Simulation summary

OsBe2 in Fd-3m; DFT (r2SCAN); net spin moment 0.00 μB per atom
NiSO4 (nickel sulfate) in Cmcm; DFT (PBE); net spin moment 0.00 μB per atom
Ti2Co4CdSn in R-3m; DFT (PBEsol); net spin moment 0.26 μB per atom
BiI3 (bismuth triiodide) in R-3; DFT (PBE); net spin moment 0.00 μB per atom
NbRhSi in Pnma; DFT (r2SCAN); net spin moment 0.00 μB per atom
MnCr2Se4 in C2/m; DFT (r2SCAN); net spin moment 0.00 μB per atom
UAsN in P4/nmm; DFT (r2SCAN); net spin moment 0.00 μB per atom
LiMnTe2 in I-42d; DFT (PBE); net spin moment 1.00 μB per atom
Li2ZnIn2S5 in P-1; DFT (r2SCAN); net spin moment 0.00 μB per atom
Cs2WO4 (cesium tungstate) in Fd-3m; r2SCAN+rVV10; net spin moment 0.00 μB per atom
AgLaOS in P4/nmm; r2SCAN+D4; net spin moment 0.00 μB per atom
KLiTiF6 in Cmcm; r2SCAN+U; net spin moment 0.00 μB per atom